[r2SCAN meta-GGA] orthorhombic MgTa3Ru4 (No. 47): G-modulus = 110 GPa, Young's modulus (Y) = 287 GPa
[r2SCAN meta-GGA] rhombohedral Zr2Ni17 (No. 166): G-modulus = 88 GPa, Young's modulus (Y) = 231 GPa
[r2SCAN+rVV10] Cs2PbBr4 (I4/mmm): G-modulus = 6 GPa, Young's modulus (Y) = 17 GPa
[r2SCAN meta-GGA] cubic HfWTc2 (No. 225): G-modulus = 128 GPa, Young's modulus (Y) = 331 GPa
[r2SCAN meta-GGA] tetragonal Dy5Ni2Sb (No. 140): G-modulus = 25 GPa, Young's modulus (Y) = 66 GPa
[r2SCAN meta-GGA] orthorhombic Hf2O (No. 58): G-modulus = 119 GPa, Young's modulus (Y) = 294 GPa
[r2SCAN meta-GGA] hexagonal Hf2Fe3Si (No. 194): G-modulus = 113 GPa, Young's modulus (Y) = 277 GPa
[r2SCAN meta-GGA] cubic Ca12Be17O29 (No. 216): G-modulus = 66 GPa, Young's modulus (Y) = 166 GPa
[r2SCAN meta-GGA] monoclinic BaSF (No. 12): G-modulus = 23 GPa, Young's modulus (Y) = 60 GPa
[r2SCAN meta-GGA] PrMgGa (P-62m): G-modulus = 41.7 GPa, Young's modulus (Y) = 101 GPa
[r2SCAN+rVV10] tetragonal Cd5OS4 (No. 119): G-modulus = 15 GPa, Young's modulus (Y) = 42 GPa
[r2SCAN meta-GGA] Ge5Si11 (P1): G-modulus = 65 GPa, Young's modulus (Y) = 158 GPa
[r2SCAN meta-GGA] rhombohedral Li2Cd2O3 (No. 166): G-modulus = 54 GPa, Young's modulus (Y) = 142 GPa
[r2SCAN+rVV10] orthorhombic PrMgRh (No. 62): G-modulus = 27.9 GPa, Young's modulus (Y) = 75 GPa
[r2SCAN meta-GGA] B20 manganese monosilicide (No. 198): G-modulus = 106 GPa, Young's modulus (Y) = 268 GPa
[r2SCAN meta-GGA] Pd3Au7 (C2/m): G-modulus = 30 GPa, Young's modulus (Y) = 84 GPa